DFT (r2SCAN) predicts that the Ce-Mg-Ni compound CeMg2Ni9 (R-3m, no. 166) has a log moment slope with log volume of 2.25 and a hydrostatic bulk modulus of 148 GPa.
DFT (r2SCAN) predicts that NiRh2Ir8 (C2/m) has a log moment slope with log volume of 18.3 and a hydrostatic bulk modulus of 340 GPa.
DFT (r2SCAN) predicts that the La-Sc compound La4Sc (I4/mmm, no. 139) has a log moment slope with log volume of 1.45 and a hydrostatic bulk modulus of 26.2 GPa.
DFT (r2SCAN) predicts that the chromium rhodium nitride Cr2RhN (P-6m2, no. 187) has a log moment slope with log volume of 1.24 and a hydrostatic bulk modulus of 205 GPa.
DFT (r2SCAN) predicts that the V-Ga compound V7Ga3 (C2/m, no. 12) has a log moment slope with log volume of 2.16 and a hydrostatic bulk modulus of 140 GPa.
r2SCAN+rVV10 gives Mn2Se3S (Pm) a log moment slope with log volume of 0.14 and a hydrostatic bulk modulus of 27.1 GPa.
DFT (r2SCAN) gives LaCo2Zn (R-3m) a log moment slope with log volume of 1.08 and a hydrostatic bulk modulus of 79.9 GPa.
DFT (r2SCAN) gives the vanadium molybdenum silicide V2MoSi6 (C222, no. 21) a log moment slope with log volume of 15.6 and a hydrostatic bulk modulus of 194 GPa.